DFT results

## trigonal NbS (P3m1), vanadium on the Nb site, 1 in 18
MS1 results
density of states within about 0.4 eV of the Fermi energy: 0.603 states/eV per atom

## PtGaSi (F-43m), Pb substituting for Si, 1 in 8
DFT-LDA results
density of states within about 0.4 eV of the Fermi energy: 0.306 states/eV per atom

## RhCoAl2 (Fm-3m)
mBEEF results
density of states within about 0.4 eV of the Fermi energy: 0.375 states/eV per atom

## Fe2Pt5Ni7 (P4/mmm)
HSE results
density of states within about 0.4 eV of the Fermi energy: 0.345 states/eV per atom
spin polarization near EF: -34.63 %
largest on-site spin moment: 3.415 μB

## triclinic Ca4Mg6Zn3In (P1)
r²SCAN results
density of states within about 0.4 eV of the Fermi energy: 0.507 states/eV per atom
Ca2Mg3Zn2–Ca2Mg3In2 mixing energy (C2/m endmembers as reference): 4.204 meV per atom

## cubic YAuAgAl (F-43m), neutral Au antisite on the Al site, 32-atom cell
DFT-LDA results
density of states within about 0.4 eV of the Fermi energy: 0.420 states/eV per atom

## Mn2Co8Al5In (P2/m)
HISS results
density of states within about 0.4 eV of the Fermi energy: 0.248 states/eV per atom
spin polarization near EF: -2.70 %
largest on-site spin moment: 3.879 μB

## PtTe2 (P-3m1), Ge substituting for Te, 1 in 18
AM05 results
density of states within about 0.4 eV of the Fermi energy: 0.386 states/eV per atom